First-principles data

compound & case & functional & remark & transition level above valence band of 4H-SiC (+1/0) [eV] & transition level below conduction band of 4H-SiC (+1/0) [eV] & transition level above valence band of amorphous SiO2 (+1/0) [eV] & transition level below conduction band of amorphous SiO2 (+1/0) [eV] & transition level above valence band of 4H-SiC (0/-1) [eV] & transition level below conduction band of 4H-SiC (0/-1) [eV] \\
\hline
V_Si near SiO$_2$/4H-SiC on the polar (0001) and (000-1) faces & SiO$_2$ on carbon-face (000$\bar{1}$) 4H-SiC, site in the SiC 6.4 Å away from interface 2, with 4 nearest-neighbour C & HSE06 hybrid DFT & one site in one model; a metastable level; the defect moves or rebonds away from this site; a broken-symmetry spin state; this method missed its lab check & 2.11 & 1.03 & 4.56 & 2.92 & 2.09 & 1.05 \\